DFT results

## Ba2Cd (I4/mmm)
r2SCAN results
density of states within about 0.2 eV of the Fermi level: 0.992 states/eV per atom
mean Fermi velocity: 4.308 10⁵ m/s